Calculated properties

Task: estimate the r2SCAN result for brannerite-type V<sub>2</sub>ZnO<sub>6</sub> (C2/m).
Answer: energy of formation -2.33 eV per atom